DFT results

crystal	space group	system	observed	method	remark	ionisation energy [eV]
monoclinic ordered W0.5Mo0.5Te2	Cm	2D slab, 1 layer	-	r2SCAN meta-GGA	-	4.87
monoclinic HfSn2SSe5	Cm	2D slab, 1 layer	-	DFT-LDA	doubtful	5.89
SnPtS4	P2/m	sheet, 1 layer	-	PBE+D3(BJ)	-	6.09
rhombohedral CdSnO3(11-20) slab	-	5.5 Å film	-	DFT (PBE)	-	6.66
SrSO3	P21/m	(010) surface, 13.1 Å film	-	r2SCAN meta-GGA	-	5.98
chalcopyrite CdGeAs2	I-42d	(110) surface, 4.2 Å film	-	DFT (PBEsol)	-	5.36
trigonal TiO2(10-11) slab	P3121	3.9 Å film	TiO2 (phase not stated): ionisation energy = 7.3 eV	DFT (PBE)	-	7.42
3R-MoSe2	-	2D slab, 2 layers	-	DFT-LDA	doubtful	5.40
monoclinic ordered Mg0.5Zn0.5Cl2	C2/m	2D slab, 1 layer	-	HSE06@PBE	-	8.97
Ti2C	Fd-3m	(001) surface, 4.3 Å film	-	DFT-LDA	-	3.95
α-Ga2O3	R-3c	(0001) surface, 9.0 Å film	-	r²SCAN+D3(BJ)	-	7.06
Ga2TeSe	Cm	sheet, 2 layers	-	optB86b-vdW	doubtful	5.45